DFT results

Measurements on WO3 (P21/c) at ambient pressure find an electron mass of 0.9 m_e (298 K, approximate value).
Q: What does HSE06 give for cubic tungstia (at 10 GPa) (remark: doubtful)?
A: The m_e* is 0.26 m_e.

Q: What does TASK give for HgZn6Se7 (No. 160)?
A: The m_e* is 0.16 m_e.